Bi2MgSnO6 (space group P21/c); DFT-r2SCAN; gap slope with pressure 5.7 meV/GPa; calculated gap slope with log volume -0.84 eV; calculated least direct gap slope with log volume -2.03 eV; hydrostatic bulk modulus 146 GPa
LiAgO (space group I4/mmm, No. 139); DFT-r2SCAN; gap slope with pressure 22.1 meV/GPa; calculated gap slope with log volume -1.59 eV; calculated least direct gap slope with log volume -2.16 eV; hydrostatic bulk modulus 71.6 GPa
MgTa2S4 (space group Imm2, No. 44); DFT-r2SCAN; gap slope with pressure 7.0 meV/GPa; calculated gap slope with log volume -0.68 eV; calculated least direct gap slope with log volume -0.39 eV; hydrostatic bulk modulus 98.3 GPa
Ba2MnSnO6 (space group Fm-3m, No. 225); r2SCAN+U; gap slope with pressure 46.6 meV/GPa; calculated gap slope with log volume -7.58 eV; calculated least direct gap slope with log volume -7.76 eV; log moment slope with log volume 0.66; hydrostatic bulk modulus 163 GPa
rocksalt rubidium fluoride (space group Fm-3m, No. 225); DFT-r2SCAN; gap slope with pressure 131 meV/GPa; calculated gap slope with log volume -3.97 eV; calculated least direct gap slope with log volume -5.10 eV; hydrostatic bulk modulus 30.4 GPa [measured: bulk modulus = 26.2 GPa (NaCl structure, 298 K, adiabatic)]
CaMgAsBr (space group R-3m); r2SCAN+rVV10; gap slope with pressure -17.7 meV/GPa; calculated gap slope with log volume 0.47 eV; calculated least direct gap slope with log volume 0.10 eV; hydrostatic bulk modulus 26.5 GPa
MgFeCrO4 (space group P4122, No. 91); r2SCAN+U; gap slope with pressure -2.2 meV/GPa; calculated gap slope with log volume 0.43 eV; calculated least direct gap slope with log volume -0.04 eV; log moment slope with log volume 0.19; hydrostatic bulk modulus 192 GPa
TlCu(CO3)(OH) (space group P63/m, No. 176); r2SCAN+rVV10; gap slope with pressure 9.8 meV/GPa; calculated gap slope with log volume -0.32 eV; calculated least direct gap slope with log volume 1.25 eV; log moment slope with log volume 0.05; hydrostatic bulk modulus 32.3 GPa
NaCuTiS3 (space group Pnma, No. 62); DFT-r2SCAN; gap slope with pressure -21.7 meV/GPa; calculated gap slope with log volume 0.91 eV; calculated least direct gap slope with log volume 0.88 eV; hydrostatic bulk modulus 42.0 GPa
Ba4MgSi2N6 (space group Fddd, No. 70); DFT-r2SCAN; gap slope with pressure 9.0 meV/GPa; calculated gap slope with log volume -0.72 eV; calculated least direct gap slope with log volume -0.47 eV; hydrostatic bulk modulus 79.8 GPa
Fe2(HPO3)F2 (space group Pnma, No. 62); r2SCAN+U; gap slope with pressure -16.8 meV/GPa; calculated gap slope with log volume 1.25 eV; calculated least direct gap slope with log volume 1.25 eV; log moment slope with log volume 0.03; hydrostatic bulk modulus 74.5 GPa
Zn3Sn2O7 (space group Cmc21, No. 36); DFT-r2SCAN; gap slope with pressure 36.7 meV/GPa; calculated gap slope with log volume -6.74 eV; calculated least direct gap slope with log volume -6.74 eV; hydrostatic bulk modulus 184 GPa
Ca4GeN4 (space group P21/c); DFT-r2SCAN; gap slope with pressure 24.2 meV/GPa; calculated gap slope with log volume -2.18 eV; calculated least direct gap slope with log volume -2.18 eV; hydrostatic bulk modulus 90.2 GPa
C8H5N4NaO4 (space group P-1, No. 2); r2SCAN+rVV10; gap slope with pressure -17.6 meV/GPa; calculated gap slope with log volume 0.26 eV; calculated least direct gap slope with log volume 0.25 eV; hydrostatic bulk modulus 14.9 GPa
RbInTe2 (space group I4/mcm, No. 140); r2SCAN+rVV10; gap slope with pressure -44.4 meV/GPa; calculated gap slope with log volume 0.90 eV; calculated least direct gap slope with log volume 0.25 eV; hydrostatic bulk modulus 20.2 GPa
SrGeO4H2 (space group I-42d, No. 122); DFT-r2SCAN; gap slope with pressure 49.1 meV/GPa; calculated gap slope with log volume -4.23 eV; calculated least direct gap slope with log volume -4.23 eV; hydrostatic bulk modulus 86.2 GPa
BaLa2Cr2TiO9 (space group Cmmm); r2SCAN+U; gap slope with pressure -7.3 meV/GPa; calculated gap slope with log volume 1.40 eV; calculated least direct gap slope with log volume 1.40 eV; log moment slope with log volume 0.23; hydrostatic bulk modulus 191 GPa
Sc2Zr8O19 (space group P-4m2, No. 115); DFT-r2SCAN; gap slope with pressure -11.2 meV/GPa; calculated gap slope with log volume 2.28 eV; calculated least direct gap slope with log volume 3.80 eV; hydrostatic bulk modulus 203 GPa
MnGa2AlS6 (space group C2/c, No. 15); DFT-r2SCAN; gap slope with pressure -6.3 meV/GPa; calculated gap slope with log volume 0.51 eV; calculated least direct gap slope with log volume 0.97 eV; log moment slope with log volume 0.47; hydrostatic bulk modulus 80.2 GPa
BaAg2F8 (space group I422, No. 97); DFT-r2SCAN; gap slope with pressure -48.2 meV/GPa; calculated gap slope with log volume 1.25 eV; calculated least direct gap slope with log volume 1.06 eV; hydrostatic bulk modulus 26.0 GPa
ordered CaSe0.8S0.2 (space group Immm, No. 71); r2SCAN+rVV10; gap slope with pressure -43.8 meV/GPa; calculated gap slope with log volume 2.43 eV; calculated least direct gap slope with log volume 2.04 eV; hydrostatic bulk modulus 55.5 GPa
Bi2ScGaO6 (space group P21/c); DFT-r2SCAN; gap slope with pressure 2.8 meV/GPa; calculated gap slope with log volume -0.50 eV; calculated least direct gap slope with log volume -1.77 eV; hydrostatic bulk modulus 176 GPa
K2Cr3Cl2F6 (space group P21/c, No. 14); r2SCAN+U; gap slope with pressure 22.5 meV/GPa; calculated gap slope with log volume -0.85 eV; calculated least direct gap slope with log volume -0.87 eV; log moment slope with log volume 0.07; hydrostatic bulk modulus 37.7 GPa
C19H16N2O4 (space group P1, No. 1); r2SCAN+rVV10; gap slope with pressure -110 meV/GPa; calculated gap slope with log volume 1.45 eV; calculated least direct gap slope with log volume 0.21 eV; hydrostatic bulk modulus 13.3 GPa
YAgO3 (space group Pbcm); DFT-r2SCAN; gap slope with pressure 9.8 meV/GPa; calculated gap slope with log volume -1.20 eV; calculated least direct gap slope with log volume -1.20 eV; hydrostatic bulk modulus 122 GPa
C6H12N5NaO5 (space group P-1, No. 2); r2SCAN+rVV10; gap slope with pressure -55.0 meV/GPa; calculated gap slope with log volume 1.01 eV; calculated least direct gap slope with log volume 0.69 eV; hydrostatic bulk modulus 18.4 GPa
Nd2(C2O4)(HPO3)2·4H2O (space group P-1, No. 2); DFT-r2SCAN (remark: 4f levels left out); gap slope with pressure 10.8 meV/GPa; calculated gap slope with log volume -0.35 eV; calculated least direct gap slope with log volume 0.26 eV; hydrostatic bulk modulus 32.5 GPa
Lu6IrO12 (space group R-3, No. 148); DFT-r2SCAN; gap slope with pressure -11.6 meV/GPa; calculated gap slope with log volume 1.91 eV; calculated least direct gap slope with log volume 1.88 eV; log moment slope with log volume 0.16; hydrostatic bulk modulus 165 GPa
SrCeP2 (space group R-3m); r2SCAN+rVV10; gap slope with pressure 15.8 meV/GPa; calculated gap slope with log volume -1.07 eV; calculated least direct gap slope with log volume -1.30 eV; hydrostatic bulk modulus 67.7 GPa
YFe(AsO4)2 (space group I-4m2); r2SCAN+U; gap slope with pressure 31.3 meV/GPa; calculated gap slope with log volume -4.34 eV; calculated least direct gap slope with log volume -4.09 eV; log moment slope with log volume 0.03; hydrostatic bulk modulus 139 GPa
Gd2SCl4 (space group C2/c, No. 15); DFT-r2SCAN; gap slope with pressure 38.6 meV/GPa; calculated gap slope with log volume -1.93 eV; calculated least direct gap slope with log volume -1.97 eV; log moment slope with log volume 0.01; hydrostatic bulk modulus 50.0 GPa
rocksalt silver monobromide (space group Fm-3m, No. 225); DFT-r2SCAN; gap slope with pressure -0.5 meV/GPa; calculated gap slope with log volume 0.02 eV; calculated least direct gap slope with log volume -3.61 eV; hydrostatic bulk modulus 45.5 GPa [measured: bulk modulus = 40.6 GPa (rock salt, single crystal, from stiffness constants); AgBr (phase not stated): pressure slope of the gap = -15.1 meV/GPa (7 K, indirect exciton gap, resonant Raman scattering)]